Crystal; Space group; Case; Theory; Result
Mg2Ga3AlO8; R3m; -1.5% biaxial strain in the (0001) plane; r²SCAN; strain normal to the (0001) plane 0.937 %
PdPt7; Fm-3m, #225; -; r²SCAN; "lattice constant a 7.869 Å; density 20.07 g/cm³; mean distance to the nearest neighbour 2.782 Å"
Pd3V; Pm-3m, #221; -; SCAN+rVV10; "density of states within about 0.4 eV of the Fermi level 1.039 states/eV per atom; spin polarisation near the Fermi level 71.17 %; largest spin moment on one atom 1.598 μB"
CuCo2Nb; P4/mmm, #123; -; r²SCAN; volume 12.1 Å³/atom